DFT results

r2SCAN+U run on monoclinic SrLaTi2O6 (strontium lanthanum titanium oxide) (Pc) finished: calculated direct band gap = 0.66 eV
DFT (r2SCAN) run on tetragonal intermetallic Ta3W2Pd (P4/mmm) finished: reflectance (λ = 450 nm) = 53 %, reflectance (λ = 550 nm) = 62 %, reflectance (λ = 633 nm) = 64 %, reflectance (λ = 650 nm) = 64 %
DFT (r2SCAN) run on tetragonal intermetallic MgZr2Nb (P4/mmm) finished: λ at the reflectance dip = 640 nm, reflectance at the dip minimum = 48 %
r2SCAN+rVV10 run on CeAgTeSe (R-3m) finished: net spin moment = 0.0 μ_B/atom
DFT (r2SCAN) run on monoclinic Ca3Ge3Si (C2/m) finished: mean Bader atomic volume of calcium = 14.9 Å3, mean Bader atomic volume of germanium = 31.0 Å3, mean Bader atomic volume of silicon = 23.2 Å3
DFT (r2SCAN) run on Ag3Ga8 (Pm-3m) finished: G = 20.4 GPa, E = 55.6 GPa, Poisson's ratio (μ) = 0.36, ρ = 6.95 g/cm³, bulk modulus −V(∂P/∂V) = 67.4 GPa, universal anisotropy index A^U = 0.87
DFT (r2SCAN) run on Sc6Si2BiSe3 (C2/m) finished: bulk elastic modulus = 76 GPa
r2SCAN+U run on CoFeCrO4 (P41) finished: 2p orbital population per O atom (occupied states) = 5.1, oxygen 2p band centre (filled states only, valence band top at zero) = -3.67 eV
DFT (r2SCAN) run on cubic intermetallic MoGa4 (Im-3m) finished: interband ε2 at 3 eV = 13, interband ε2 at 5 eV = 14
r2SCAN+rVV10 run on rhombohedral Sr2SeCl2 (R-3m) finished: effective mass of holes in the a–b plane = 1.4 m_0
DFT (r2SCAN) run on TiVSn (I4/mmm) finished: elastic stiffness C11 = 120 GPa, elastic stiffness C12 = 108 GPa, elastic stiffness C13 = 71.9 GPa, elastic stiffness C33 = 217 GPa, elastic stiffness C44 = 38.7 GPa, elastic stiffness C66 = 122 GPa
r2SCAN+rVV10 run on monoclinic Cs2HgTl2Te2 (cesium mercury thallium telluride) (C2/m) finished: electron mass 5° off the a-axis = 0.39 m_0, electron mass parallel to the b-axis = 0.43 m_0, electron effective mass in a direction tilted 5 degrees from the perpendicular to the ab plane = 0.87 m_0
DFT (r2SCAN) run on orthorhombic SrMg5Ge2 (strontium magnesium germanide) (Immm) finished: ωp = 2.53 eV, root-mean-square Fermi velocity = 4.39 ×10⁵ m/s, ρ0λ product = 36.6 ×10⁻¹⁶ Ω m², smallest intraband plasma frequency = 2.14 eV, largest principal value of ωp = 2.73 eV, best-axis ρλ = 30.4 ×10⁻¹⁶ Ω m²
DFT (r2SCAN) run on hexagonal Sr3Si5 (strontium silicide) (P-62m) (remark: metallic, and in good metals electrons carry most of the heat) finished: electron thermal conductivity ke at 300 K (WF law) = 8.8 W/m-K, bulk/shear modulus ratio = 1.31, longitudinal sound velocity = 5.50 km s⁻¹, transverse sound velocity = 3.38 km s⁻¹, mean sound velocity vm = 3.73 km s⁻¹, TD = 378 K, κL,min = 0.79 W/m-K
r2SCAN+rVV10 run on tetragonal LiAg5Br8 (lithium silver bromide) (I-4) finished: bare Drude plasma energy = 1.96 eV, lowest of the three principal unscreened plasma energies = 1.23 eV, energy of the lowest plasmon mode = 1.60 eV, energy width of the transparent range above the plasmon = 0.00 eV, solar absorptivity of the opaque material = 76 %, daylight transmittance of a 10 nm film = 92 %
r2SCAN+U+rVV10 run on orthorhombic Rb2NaTiCl6 (rubidium sodium titanium chloride) (Immm) finished: m(Ti) = 0.83 Bohr magnetons
r2SCAN+U run on trigonal Sr3Fe2RhO9 (strontium iron rhodium oxide) (P-3m1) finished: site-averaged Fe spin moment (incl. induced contributions) = 4.4 Bohr magnetons, site-averaged Rh spin moment (incl. induced contributions) = 2.8 Bohr magnetons
DFT (r2SCAN) run on trigonal Cr3NiSb4 (chromium nickel antimonide) (P-3m1) finished: bulk resistivity times mean free path along the axis where the product is largest = 46.6 ×10⁻¹⁶ Ω m², degree of spin polarization of the current = 33 %
DFT (r2SCAN) run on tetragonal intermetallic Hf5PdZn4 (P4/mmm) finished: minimum Hf–Zn interatomic distance = 2.84 Å, minimum Hf–Pd interatomic distance = 2.86 Å
r2SCAN+rVV10 run on monoclinic HgSbI (C2/m) finished: mh* (8° from c*) = 0.17 m_0, b-axis hole effective mass = 1.0 m_0, effective mass of holes at 8° to the a-axis = 2.7 m_0
DFT (r2SCAN) run on orthorhombic BaTe2O6 (Cmcm) finished: bulk/shear modulus ratio = 2.27, longitudinal sound velocity = 4.74 km s⁻¹, transverse sound velocity = 2.50 km s⁻¹, mean sound velocity vm = 2.80 km s⁻¹, TD = 340 K, κL,min = 0.90 W/m-K
DFT (r2SCAN) run on rhombohedral intermetallic Sc4Rh2PdSn (R-3m) finished: spectral extent of optical hyperbolicity = 0.00 eV, ⟨ε2^inter⟩ (800–2500 nm) = 34
DFT (r2SCAN) run on cubic Laves phase NaAu2 finished: real part of the dielectric constant at a wavelength of 633 nm = -12, imaginary part of the dielectric function at 633 nm = 6.8
DFT (r2SCAN) run on rhombohedral Ba4YPd3O12 (barium yttrium palladium oxide) (R-3m) finished: ωp = 0.65 eV, root-mean-square Fermi velocity = 0.79 ×10⁵ m/s, ρ0λ product = 103 ×10⁻¹⁶ Ω m², smallest intraband plasma frequency = 0.57 eV, largest principal value of ωp = 0.79 eV, best-axis ρλ = 77.6 ×10⁻¹⁶ Ω m²